Calculated properties

Within r2SCAN+rVV10, TlNb8P4Se8 (space group P-6m2) is found to have a net magnetization of 0.00 μB/atom.
Within r2SCAN+rVV10, La2SbTe (space group P4/mmm) is found to have a modulus of elasticity in shear of 32 GPa and an elastic modulus of 82 GPa.
Within r²SCAN, the (111) surface of Sr2Sb2O7 (space group Fd-3m) is found to have a specific surface energy of 1.54 J m-2.
Within r²SCAN, the (010) surface plane of orthorhombic TlCuThSeS2 (space group Cmcm, No. 63) is found to have a specific surface energy of 0.15 J m-2.